DFT results

According to DFT (r2SCAN), Ca2Li6O6Sr (space group R-3) has a mean atomic volume of 10.9 Å³ per atom.